Simulation summary

amorphous SiO2 with 4.1 OH groups/nm², C atom (in C3H7Cl2Si; bonded to 3 H and C) of the adsorbed product of the step O-H* + Si(nPr)Cl3 → O-Si(nPr)Cl2* + HCl, adsorbate coverage of 0.69 per nm²; PBEsol ΔSCF on r²SCAN+rVV10 geometries (remark: not checked against measurements; one small patch, and a learned potential made the glass; the surface is metastable, as it has a lower form; the product may have lower forms); core-level C 1s binding-energy shift (relative to C bonded to 3 H and C in gaseous Si(nPr)Cl3): -0.74 eV